DFT results

Cu2Al2Si3P7 (space group C2), temperature: 1200
functional: PET-MAD, by classical dynamics
mean linear thermal expansion from 300 K to 1200 K in dynamics under a universal potential: 6.8 10⁻⁶/K

SrZnOS (space group P63mc)
functional: DD-r2SCANH with spin-orbit coupling
excess of the least direct gap over the band gap by DD-r2SCANH: 0.00 eV

Mg₆SbPN₂ (space group P4/mmm, #123)
functional: DFT-HSE06
volume: 15.3 Å³ per atom

Ca₂AlVO₆ (space group P2₁/c, #14)
functional: r2SCANh
calculated least direct gap: 2.78 eV
density: 4.15 g/cm³